Calculated properties

Crystal; System; Method; Remark; Net spin on all the La atoms [electrons]; Net spin on all the N atoms [electrons]; Net spin on all the O atoms [electrons]; Net spin on all the Zr atoms [electrons]
monoclinic ZrO₂; lanthanum substitutional on zirconium adjacent to a nitrogen substitutional on oxygen (La_Zr–N_O), charge state -1, total spin 1/2, O site with CN = 4 (avg. O–Zr 2.21 Å), point group ≈ C1; PBEsol on HSE06 geometries; this charge is never the stable one; 0.05; 0.71; 0.24; 0.00